hexagonal boron nitride, V(B) defect, at the measured lattice, charge -1, spin 1, about D3h symmetry, nucleus: B with 3 N at 1.44 to 1.45 Å, 2.81 Å from the atom with the most spin, mean of 3 alike / r²SCAN on HSE06 geometries (remark: in a test radical the isotropic part was over 25% off the all-electron value) / a_iso(¹¹B): -1.24 MHz / A_dip(¹¹B) (A∥ = A_iso + 2A_dip): 0.53 MHz